Relaxed structures from a DFT study of these cases:
- Ir in place of one Al atom in the top plane of the Al-terminated Al3Ti(110) surface
- Ir in place of one Al atom 1.1 Å below the Al-terminated Al3Ti(110) surface
- Ir in place of one Al atom 4.0 Å below the Al-terminated Al3Ti(110) surface
- Ir in place of one Al atom 5.4 Å below the Al-terminated Al3Ti(110) surface

They can include metastable forms, forms that only their symmetry keeps from distorting, and reference structures, such as a clean host or a free molecule. Many lattices were held, and may come from another functional. Learned potentials proposed many of the starting structures, and made any amorphous part.

A slab (41 Al, 1 Ir and 12 Ti atoms), relaxed in rev-vdW-DF2 with the first 18 atoms held:
54
Lattice="9.1961 0 0 -4.0263 7.6053 0 0 0 24.3" pbc="T T F"
Al 4.598 0 5.5
Al 6.992 1.268 5.5
Al 0.191 2.535 5.5
Al 2.585 3.803 5.5
Al 4.979 5.07 5.5
Al -1.823 6.338 5.5
Ti 0 0 6.854
Al 2.394 1.268 6.854
Ti 4.789 2.535 6.854
Al -2.013 3.803 6.854
Ti 0.381 5.07 6.854
Al 2.776 6.338 6.854
Al 4.598 0 8.209
Al 6.992 1.268 8.209
Al 0.191 2.535 8.209
Al 2.585 3.803 8.209
Al 4.979 5.07 8.209
Al -1.823 6.338 8.209
Ti 2.394 1.267 9.629
Al 4.788 2.537 9.565
Ti -2.013 3.803 9.64
Al 0.382 5.07 9.567
Ti 2.776 6.337 9.639
Al -4.024 7.602 9.564
Al 4.601 0 10.932
Al 6.993 1.267 10.92
Al 0.189 2.534 10.932
Al 2.585 3.801 10.933
Al 4.979 5.07 10.941
Al -1.823 6.339 10.933
Ti 9.192 0.003 12.271
Al 2.395 1.267 12.31
Ti 4.793 2.531 12.271
Al -2.005 3.786 12.332
Ti 0.381 5.07 12.278
Al 2.769 6.353 12.331
Al 4.559 0.008 13.631
Al 6.992 1.268 13.606
Al 0.23 2.527 13.631
Al 2.593 3.809 13.636
Al 4.98 5.07 13.638
Al -1.831 6.331 13.637
Ti 2.394 1.268 15.021
Ti 7.186 3.744 15.052
Ti 2.773 6.397 15.051
Al -0.012 0.044 15.201
Al 4.801 2.491 15.201
Al 0.381 5.07 15.213
Ir 6.993 1.266 16.067
Al 2.575 3.779 16.294
Al 4.979 5.07 16.301
Al -1.813 6.362 16.295
Al 4.673 0.087 16.352
Al 0.116 2.448 16.352

A slab (41 Al, 1 Ir and 12 Ti atoms), relaxed in rev-vdW-DF2 with the first 18 atoms held:
54
Lattice="9.1961 0 0 -4.0263 7.6053 0 0 0 24.3" pbc="T T F"
Al 4.598 0 5.5
Al 6.992 1.268 5.5
Al 0.191 2.535 5.5
Al 2.585 3.803 5.5
Al 4.979 5.07 5.5
Al -1.823 6.338 5.5
Ti 0 0 6.854
Al 2.394 1.268 6.854
Ti 4.789 2.535 6.854
Al -2.013 3.803 6.854
Ti 0.381 5.07 6.854
Al 2.776 6.338 6.854
Al 4.598 0 8.209
Al 6.992 1.268 8.209
Al 0.191 2.535 8.209
Al 2.585 3.803 8.209
Al 4.979 5.07 8.209
Al -1.823 6.338 8.209
Al 0.003 0.001 9.568
Ti 2.394 1.267 9.641
Al 4.786 2.533 9.568
Ti 7.18 3.801 9.624
Al 0.381 5.07 9.563
Ti 2.778 6.339 9.624
Al 6.992 1.267 10.931
Al 0.187 2.54 10.937
Al 2.582 3.809 10.937
Al 4.979 5.07 10.931
Al -1.82 6.331 10.937
Al 0.575 7.599 10.937
Ti 0.017 0.008 12.275
Al 2.394 1.266 12.331
Ti 4.771 2.525 12.275
Al 7.156 3.787 12.301
Ti 0.381 5.069 12.302
Al 2.802 6.351 12.301
Al 6.992 1.267 13.633
Al 0.179 2.559 13.635
Al 2.571 3.826 13.634
Al 4.979 5.07 13.634
Al -1.806 6.312 13.635
Al 0.583 7.577 13.635
Ti 2.393 1.268 15.039
Ti 7.148 3.784 15.018
Ir 0.381 5.067 15.018
Ti 2.809 6.355 15.018
Al 0.028 0.014 15.176
Al 4.76 2.519 15.175
Al 6.991 1.267 16.285
Al 0.173 2.677 16.264
Al 2.475 3.896 16.263
Al 4.977 5.07 16.286
Al -1.715 6.242 16.263
Al 0.588 7.46 16.263

A slab (41 Al, 1 Ir and 12 Ti atoms), relaxed in rev-vdW-DF2 with the first 18 atoms held:
54
Lattice="9.1961 0 0 -4.0263 7.6053 0 0 0 24.3" pbc="T T F"
Al 4.598 0 5.5
Al 6.992 1.268 5.5
Al 0.191 2.535 5.5
Al 2.585 3.803 5.5
Al 4.979 5.07 5.5
Al -1.823 6.338 5.5
Ti 0 0 6.854
Al 2.394 1.268 6.854
Ti 4.789 2.535 6.854
Al -2.013 3.803 6.854
Ti 0.381 5.07 6.854
Al 2.776 6.338 6.854
Al 4.598 0 8.209
Al 6.992 1.268 8.209
Al 0.191 2.535 8.209
Al 2.585 3.803 8.209
Al 4.979 5.07 8.209
Al -1.823 6.338 8.209
Al -0.006 0.011 9.563
Ti 2.391 1.266 9.63
Al 4.795 2.523 9.558
Ti -2.011 3.805 9.63
Al 0.375 5.081 9.563
Ti 2.784 6.322 9.758
Al 4.6 0.017 10.944
Al 6.976 1.276 10.944
Al 0.166 2.519 10.939
Al 2.549 3.689 10.866
Al 5.093 5.036 10.866
Al -1.796 6.349 10.939
Al 2.358 1.233 12.34
Ti 4.76 2.589 12.28
Al -1.965 3.813 12.34
Ti 0.519 5.078 12.275
Ti 5.084 7.495 12.275
Ir 3.186 5.56 12.385
Al 4.627 0.008 13.623
Al 6.968 1.247 13.622
Al 0.148 2.482 13.654
Al -1.755 6.343 13.654
Al 2.534 3.658 13.814
Al 5.126 5.031 13.814
Ti 2.798 6.295 14.94
Ti 2.394 1.251 15.079
Ti -2.001 3.793 15.079
Al 0.39 5.057 15.218
Al 5.175 7.59 15.218
Al 4.789 2.534 15.255
Al 6.993 1.25 16.273
Al 0.196 2.525 16.32
Al -1.818 6.327 16.32
Al 0.586 7.594 16.273
Al 2.601 3.796 16.433
Al 4.975 5.053 16.433

A slab (41 Al, 1 Ir and 12 Ti atoms), relaxed in rev-vdW-DF2 with the first 18 atoms held:
54
Lattice="9.1961 0 0 -4.0263 7.6053 0 0 0 24.3" pbc="T T F"
Al 4.598 0 5.5
Al 6.992 1.268 5.5
Al 0.191 2.535 5.5
Al 2.585 3.803 5.5
Al 4.979 5.07 5.5
Al -1.823 6.338 5.5
Ti 0 0 6.854
Al 2.394 1.268 6.854
Ti 4.789 2.535 6.854
Al -2.013 3.803 6.854
Ti 0.381 5.07 6.854
Al 2.776 6.338 6.854
Al 4.598 0 8.209
Al 6.992 1.268 8.209
Al 0.191 2.535 8.209
Al 2.585 3.803 8.209
Al 4.979 5.07 8.209
Al -1.823 6.338 8.209
Al 0.015 0.008 9.548
Al 0.366 5.062 9.548
Ti 2.404 1.273 9.631
Al 4.789 2.534 9.567
Ti 7.174 3.798 9.631
Ti 2.775 6.338 9.635
Al 7 1.22 10.949
Al 0.19 2.536 10.929
Al 2.577 3.85 10.948
Al 4.944 5.104 10.948
Al -1.823 6.338 10.929
Al 0.607 7.572 10.949
Ti 0.021 0.012 12.252
Al 2.417 1.28 12.319
Ti 4.788 2.536 12.255
Al 7.159 3.79 12.319
Ti 0.358 5.059 12.252
Ir 2.776 6.338 12.367
Al 6.996 1.213 13.613
Al 0.19 2.536 13.628
Al 2.579 3.857 13.613
Al 4.937 5.105 13.613
Al -1.824 6.338 13.628
Al 0.613 7.571 13.613
Ti 2.395 1.268 15.022
Ti 7.181 3.802 15.022
Ti 2.775 6.338 15.049
Al 0.012 0.008 15.224
Al 4.789 2.534 15.153
Al 0.367 5.064 15.223
Al 4.6 0.004 16.27
Al 6.987 1.269 16.27
Al 0.19 2.536 16.279
Al 2.589 3.802 16.269
Al 4.977 5.066 16.269
Al -1.824 6.338 16.279

A slab (41 Al, 1 Ir and 12 Ti atoms), relaxed in rev-vdW-DF2 with the first 18 atoms held:
54
Lattice="9.1961 0 0 -4.0263 7.6053 0 0 0 24.3" pbc="T T F"
Al 4.598 0 5.5
Al 6.992 1.268 5.5
Al 0.191 2.535 5.5
Al 2.585 3.803 5.5
Al 4.979 5.07 5.5
Al -1.823 6.338 5.5
Ti 0 0 6.854
Al 2.394 1.268 6.854
Ti 4.789 2.535 6.854
Al -2.013 3.803 6.854
Ti 0.381 5.07 6.854
Al 2.776 6.338 6.854
Al 4.598 0 8.209
Al 6.992 1.268 8.209
Al 0.191 2.535 8.209
Al 2.585 3.803 8.209
Al 4.979 5.07 8.209
Al -1.823 6.338 8.209
Al -0.036 0.087 9.571
Ti 2.359 1.31 9.648
Al 4.791 2.536 9.577
Ti -1.977 3.762 9.645
Al 0.42 4.976 9.575
Ti 2.776 6.338 9.634
Al 7.027 1.285 10.949
Ir 0.206 2.517 10.924
Al 4.988 5.077 10.934
Al -1.816 6.335 10.923
Al 0.57 7.602 10.937
Al 2.558 3.79 10.955
Ti -0.008 0.048 12.253
Al 2.355 1.345 12.317
Ti 4.797 2.54 12.278
Al -1.953 3.729 12.31
Ti 0.403 5.035 12.255
Al 2.781 6.343 12.332
Al 4.589 0.001 13.639
Al 0.2 2.543 13.587
Al 5.003 5.078 13.636
Al -1.815 6.343 13.611
Al 6.967 1.262 13.684
Al 2.623 3.82 13.684
Ti 2.403 1.277 15.034
Ti -2.009 3.805 15.03
Ti 2.782 6.345 15.066
Al 0.002 0.018 15.18
Al 4.794 2.543 15.193
Al 0.391 5.066 15.18
Al 4.601 0.008 16.295
Al 6.997 1.271 16.327
Al 0.195 2.542 16.26
Al 2.592 3.815 16.326
Al 4.989 5.079 16.293
Al -1.817 6.344 16.263
